DFT results

When CuBiSeO(1 0 0) in P4/nmm (7.9 Å thick film) is calculated with MACE-MPA-0 (machine-learned potential), the surface energy is 0.33 J/m2.

We ran EAM (force field) on the (010) surface of TiMo in Cmmm (6.9 Å film) and found that its surface energy is 1.76 J/m2.

We ran GGA-PBE on tetragonal zirconia(1 0 0) (7.2 Å thick film) (remark: doubtful: it includes the strain energy of another functional's geometry) and found that its surface energy is 0.89 J/m2. Measurements on ZrO2 (tetragonal, P42/nmc) find a mean surface energy of 0.9 J/m² (nanostructure, surface enthalpy, nanocrystalline samples, area from XRD crystallite size, oxide melt solution calorimetry).

We ran PBE+D3(BJ) on ZnAgLaAs2(11-20) in P3m1 (8.6 Å thick film) (remark: doubtful: it includes the strain energy of another functional's geometry) and found that its surface energy is 1.00 J/m2.

When the (010) surface of CdP2 in Pna21 (8.2 Å film) is calculated with r²SCAN, the surface energy is 0.80 J/m2.

We ran SevenNet-0 (machine-learned potential) on manganese antimonide(11-20) in P63/mmc (4.0 Å thick film) and found that its surface energy is 0.67 J/m2.

When phenacite-type germanium nitride(0001) (7.7 Å thick film) is calculated with r²SCAN (remark: doubtful: it includes the strain energy of another functional's geometry), the surface energy is 2.28 J/m2.

When magnesium metasilicate(0 0 1) in C2/m (5.5 Å thick film) is calculated with DFT-LDA (remark: doubtful: it includes the strain energy of another functional's geometry), the surface energy is 1.76 J/m2.